Compound; Symmetry; Functional; Density of states within about 0.2 eV of the Fermi level [states/eV per atom]
Ga3AlNAs3; P3m1, trigonal; DFT (LDA); 0.078
Ni3ZnAl2; P4/mmm, tetragonal; DFT (LDA); 0.452